Crystal  Space group  Case  Theory  Remark  Base-10 logarithm of the mass-action constant for pair formation at 100 °C (dilute solution, concentrations per host atom)  Base-10 logarithm of the mass-action constant for pair formation at 400 °C (dilute solution, concentrations per host atom)
Cu  Fm-3m  Ru-Cl pair (Ru on Cu's site and Cl on Cu's site), 108-site supercell  PBEsol on rescaled r2SCAN geometries  not checked against measurements; the interaction reaches far, so further shells and periodic images may matter; only an order of magnitude, with no vibrational entropy  2.4  2.0
Ag  #225  substitutional Cu-In pair (both on Ag sites), 108-site supercell  RPBE on rescaled r2SCAN geometries  not checked against measurements; only an order of magnitude, with no vibrational entropy  1.7  1.6
Ir  #225  pair of substitutional titanium (replacing iridium) and interstitial nitrogen atoms, 108-site supercell  RPBE on rescaled r2SCAN geometries  not checked against measurements; only an order of magnitude, with no vibrational entropy  4.9  3.0
Al  #225  pair of substitutional ruthenium (replacing aluminum) and interstitial nitrogen atoms, 108-site supercell  DFT-r2SCAN  not checked against measurements; may not be converged with the k-mesh; only an order of magnitude, with no vibrational entropy  1.6  1.4
CuAl₂  #140  pair of substitutional titanium (replacing aluminum) and interstitial fluorine atoms, θ phase structure, 96-site supercell  PBEsol on rescaled r2SCAN geometries  not checked against measurements; the interaction reaches far, so further shells and periodic images may matter; only an order of magnitude, with no vibrational entropy  3.0  2.0
Mo  #229  pair of substitutional titanium (replacing molybdenum) and interstitial carbon atoms, 108-site supercell  DFT-r2SCAN  not checked against measurements; the interaction reaches far, so further shells and periodic images may matter; only an order of magnitude, with no vibrational entropy  4.6  2.8